Computed values

r²SCAN+rVV10 predicts that a neutral P atom on N's site in clean GaN(000-1) with a 2×2 Ga-adatom reconstruction (1.05 nm² slab cell) has a Bader charge of the P atom (in the top atomic layer (a site that bears an adatom)) of -1.02 e, a Bader charge of the P atom (in the top atomic layer (a threefold site)) of -0.90 e, a Bader charge of the P atom (in the third atomic layer) of -1.09 e and a Bader charge of the P atom (in the fifth atomic layer) of -1.10 e.
r²SCAN+rVV10 predicts that a phosphorus atom occupying an antimony lattice site in BiSbTe3 in #10 (ordered alloy) has a Bader charge of the P atom (defect charge 0) of -0.02 e.
r²SCAN+rVV10 predicts that an interstitial phosphorus atom in cristobalite-like germanium diselenide in #122 has a Bader charge of the P atom (defect charge +3) of 0.48 e.